Calculated properties

Crystal & Space group & System & Functional & Result & experiment \\
\hline
Ag5Al6 & Immm & - & r2SCAN & density of states within about 0.4 eV of the Fermi level 0.312 states/eV per atom & - \\
TaCoTe2 & P21/c & - & r2SCAN+D3(BJ) & density of states within about 0.4 eV of the Fermi level 0.649 states/eV per atom & - \\
PdGe2 & Cmce & +4.5% uniaxial strain along [001] & SG4 & density of states within about 0.4 eV of the Fermi level 0.375 states/eV per atom & - \\
Ti$_{5}$CrMn$_{6}$ & Immm, #71 & +1.5% uniaxial strain along [010] & PBEsol & density of states within about 0.4 eV of the Fermi level 0.949 states/eV per atom; energy relative to the unstrained cell 2.853 meV/atom; uniaxial stress, positive in tension 4.808 GPa & - \\
RuNi$_{7}$Ge$_{4}$ & P$\bar{3}$m1, #164 & - & r2SCAN+rVV10 & density of states within about 0.4 eV of the Fermi level 0.558 states/eV per atom & - \\
Sr$_{2}$LaFe$_{3}$O$_{9}$ & P$\bar{3}$m1, #164 & +0.5% biaxial strain in the (0001) plane & PBEsol & density of states within about 0.4 eV of the Fermi level 0.328 states/eV per atom; spin polarisation near the Fermi level -50.32 %; largest spin moment on one atom 2.703 μB; energy relative to the unstrained cell 0.503 meV/atom; mean in-plane stress, positive in tension 1.758 GPa & unstrained Sr2LaFe3O9 (phase not stated): ordered moment = 2.8 μB (for Fe, Fe5+ site, charge-ordered state, approximate, neutron diffraction) \\
Fe$_{3}$Co$_{3}$PdNi$_{5}$ & Pmm2, #25 & at 8 GPa & r2SCAN & density of states within about 0.4 eV of the Fermi level 0.584 states/eV per atom; spin polarisation near the Fermi level -54.96 %; largest spin moment on one atom 3.065 μB & - \\
MnFe2Ni8 & C2/m & +2.4% uniaxial strain along [100] & PBEsol & density of states within about 0.4 eV of the Fermi level 1.127 states/eV per atom; spin polarisation near the Fermi level -33.81 %; largest spin moment on one atom 3.134 μB; energy relative to the unstrained cell 4.523 meV/atom; uniaxial stress, positive in tension 5.313 GPa & - \\
Sn$_{2}$Si$_{5}$C$_{6}$Ge & R3m, #160 & - & r2SCAN & density of states within about 0.4 eV of the Fermi level 0.089 states/eV per atom & - \\
Ni3B & I-42m & on the lattice of Fe3B & PBEsol & density of states within about 0.4 eV of the Fermi level 0.858 states/eV per atom & - \\
NbSi$_{7}$C$_{8}$ & P3m1, #156 & - & revTPSS & density of states within about 0.4 eV of the Fermi level 0.133 states/eV per atom & - \\
ordered Hf$_{0.25}$Ti$_{0.75}$Se$_{2}$ & C2/m, #12 & at 2 GPa & r2SCAN & density of states within about 0.4 eV of the Fermi level 0.208 states/eV per atom & - \\
Ta$_{2}$Nb$_{2}$MoP$_{5}$ & P$\bar{6}$m2, #187 & P-6m2 order with 0% unlike pairs & r2SCAN & density of states within about 0.4 eV of the Fermi level 0.289 states/eV per atom; energy relative to the P-6m2 order with 13% unlike pairs -2.834 meV/atom & - \\
CdSnAsP & C2 & - & r2SCAN & density of states within about 0.4 eV of the Fermi level 0.075 states/eV per atom & - \\
Nb$_{2}$VPt & P4$_{2}$/mmc, #131 & spins alternating (110) planes & r2SCAN & density of states within about 0.4 eV of the Fermi level 1.001 states/eV per atom; largest spin moment on one atom 0.597 μB & - \\
VSb3Te8 & R-3m & - & r2SCAN+D3(BJ) & density of states within about 0.4 eV of the Fermi level 0.531 states/eV per atom; spin polarisation near the Fermi level 5.88 %; largest spin moment on one atom 1.854 μB & - \\
skutterudite LaRu$_{4}$Sb$_{12}$ & - & +1.5% uniaxial strain along [001], other dimensions held & r2SCAN & density of states within about 0.4 eV of the Fermi level 0.518 states/eV per atom; energy relative to the unstrained cell 3.356 meV/atom; uniaxial stress, positive in tension 2.983 GPa & - \\
Ba6W3O14 & P3 & - & r2SCAN & density of states within about 0.4 eV of the Fermi level 0.603 states/eV per atom & - \\
HfZr$_{2}$PdNi$_{3}$Sb$_{4}$ & Pm, #6 & - & HSE06 & density of states within about 0.4 eV of the Fermi level 0.309 states/eV per atom & - \\
PtCu$_{5}$Al$_{6}$ & Cmmm, #65 & - & r2SCAN & density of states within about 0.4 eV of the Fermi level 0.207 states/eV per atom & - \\
BaFeMnP2 & I-4m2 & - & optB88-vdW & density of states within about 0.4 eV of the Fermi level 0.866 states/eV per atom; spin polarisation near the Fermi level -32.26 %; largest spin moment on one atom 0.809 μB & - \\
In3TiSn2O6 & C2/m & C2/m order with 67% unlike pairs & HSE06 & density of states within about 0.4 eV of the Fermi level 0.113 states/eV per atom; largest spin moment on one atom 0.760 μB & - \\
IrMn & P4/mmm, #123 & - & LDA (VWN) & density of states within about 0.4 eV of the Fermi level 1.016 states/eV per atom; largest spin moment on one atom 1.756 μB & - \\
Zr$_{3}$Co$_{8}$In & P3m1, #156 & spins ferromagnetic & PBEsol & density of states within about 0.4 eV of the Fermi level 1.264 states/eV per atom; spin polarisation near the Fermi level -23.58 %; largest spin moment on one atom 0.763 μB & - \\